HSE06 hybrid DFT predicts that GaAu3Ca2 (No. 166) (on the lattice of Ca2Pd3Ga) has a bulk modulus of 121 GPa. HSE06 hybrid DFT gives Pb4TiZr4Sc (No. 83) a calculated energy gap of 0.0 eV.